Computed values

DFT-r2SCAN run on monoclinic La2YRhO6 (#14) finished: occupation n_4d per Rh atom = 7.3, Rh 4d-band center vs. VBM (occupied states) = -2.17 eV, occupation n_2p per O atom = 4.8, O 2p-band center vs. VBM (occupied states) = -3.36 eV
DFT-r2SCAN run on SrCa2Al2Ge2 (Immm) finished: Al–Ge nearest-neighbor distance = 2.53 Å, Ca–Ge nearest-neighbor distance = 3.10 Å, Sr–Al nearest-neighbor distance = 3.39 Å
DFT-r2SCAN run on tetragonal Sr2Pt4Sn3Bi (#115) finished: cell volume per atom = 23.9 Å^3/atom
DFT-r2SCAN run on monoclinic NiTiSnS3 (#11) finished: shear modulus μ = 18.9 GPa, Young's modulus (Y) = 48.0 GPa, Poisson's ratio σ = 0.27, theoretical density = 4.68 g/cm³, incompressibility K = 25.1 GPa, A^U = 6.7